Crystal & Space group & Method & Fermi-level density of states g(EF) in the presence of SOC [per eV per atom] \\
\hline
Ba7Pt2Au2In & I4/mmm & r2SCAN & 0.70 \\